DFT results

HSE06+D3 run on LiAlTe2 in I-42d finished: calculated direct gap Eg^dir = 2.94 eV, calculated band-gap energy (incl. SOC) = 2.69 eV, density = 4.29 g/cc, energy above the convex hull of competing phases = -49 meV atom⁻¹
r2SCAN+U run on Ba2NiPtO6 in Pmn2_1, no. 31 finished: calculated direct gap Eg^dir = 1.44 eV
HSE06 run on TmTiO3Cl in C2/m, no. 12 (remark: 4f levels left out) finished: calculated direct gap Eg^dir = 4.89 eV
HSE06 run on Pb3Mg2Se5 in R-3m finished: calculated direct gap Eg^dir = 1.17 eV, calculated band-gap energy (incl. SOC) = 0.51 eV